Simulation summary

formula & method & remark & result \\
\hline
non-crystalline Y-Zr-O (cation ratio Y:Zr = 64:36) & r2SCAN with HSE06's shift & a learned potential made the glass & computed Tauc gap energy ET 5.295 eV; refractive index at 633 nm 2.062 \\
non-crystalline Si28.3Mg13.3O35N23.3 & r2SCAN with HSE06's shift & a learned potential made the glass & computed Tauc gap energy ET 4.948 eV; refractive index at 633 nm 1.748 \\
amorphous Ta87Te13 oxide & r2SCAN with HSE06's shift & a learned potential made the glass & computed Tauc gap energy ET 4.352 eV; refractive index at 633 nm 2.086 \\
non-crystalline germanium-tellurium-selenium (36 at.% Ge, 19 at.% Te and 45 at.% Se) & r2SCAN with HSE06's shift & a learned potential made the glass; this method failed a lab check: Tauc gap, between like materials & computed Tauc gap energy ET 0.975 eV \\
non-crystalline Al-doped ZrO2 (16 cation % Al) & r2SCAN with HSE06's shift & a learned potential made the glass & computed Tauc gap energy ET 5.252 eV; refractive index at 633 nm 2.113 \\
non-crystalline Al-Si-Sr-O (cation ratio Al:Si:Sr = 67:25:8) & r2SCAN with HSE06's shift & a learned potential made the glass & computed Tauc gap energy ET 5.833 eV; refractive index at 633 nm 1.627 \\
amorphous Al78Zr22 oxide & r2SCAN with HSE06's shift & a learned potential made the glass & computed Tauc gap energy ET 5.560 eV; refractive index at 633 nm 1.821 \\
non-crystalline (Hf0.75Zr0.17Si0.08)O2 & r2SCAN with HSE06's shift & a learned potential made the glass & computed Tauc gap energy ET 5.414 eV; refractive index at 633 nm 2.079 \\
non-crystalline Zn-doped SiO2 (16 cation % Zn) & r2SCAN with HSE06's shift & a learned potential made the glass & computed Tauc gap energy ET 5.587 eV; refractive index at 633 nm 1.510 \\
non-crystalline (Ge0.5Ti0.26Zr0.24)O2 & r2SCAN with HSE06's shift & a learned potential made the glass & computed Tauc gap energy ET 4.587 eV; refractive index at 633 nm 2.000 \\
non-crystalline Si-Ca-Y-O (cation ratio Si:Ca:Y = 73:19:8) & r2SCAN with HSE06's shift & a learned potential made the glass & computed Tauc gap energy ET 6.700 eV; refractive index at 633 nm 1.576 \\
non-crystalline (La0.56Al0.44)2O3 & r2SCAN with HSE06's shift & a learned potential made the glass & computed Tauc gap energy ET 5.493 eV; refractive index at 633 nm 1.908 \\
non-crystalline Hf32.5Lu4.9O43.2N19.4 & r2SCAN with HSE06's shift & a learned potential made the glass & computed Tauc gap energy ET 3.588 eV; refractive index at 633 nm 2.314 \\
amorphous Ti39Al32Zr29 oxide & r2SCAN with HSE06's shift & a learned potential made the glass & computed Tauc gap energy ET 4.241 eV; refractive index at 633 nm 2.134 \\
non-crystalline (La0.52Al0.21Lu0.16Sc0.11)2O3 & r2SCAN with HSE06's shift & a learned potential made the glass & computed Tauc gap energy ET 5.265 eV; refractive index at 633 nm 1.986 \\
non-crystalline Zr-Ti-Y-O (cation ratio Zr:Ti:Y = 61:21:18) & r2SCAN with HSE06's shift & a learned potential made the glass & computed Tauc gap energy ET 4.490 eV; refractive index at 633 nm 2.189 \\